DFT results

HSE06 + spin-orbit coupling gives Sr4ZrN4 (P-1) an intrinsic σ/τ along the most conductive axis at 900 K of 0.00017 ×10¹⁸ per Ω m s, an undoped conductivity-to-relaxation-time ratio in the second most conductive principal direction at 900 K of 0.00014 ×10¹⁸ per Ω m s and a σ/τ (no doping, third principal direction, T = 900 K) of 0.00011 ×10¹⁸ per Ω m s.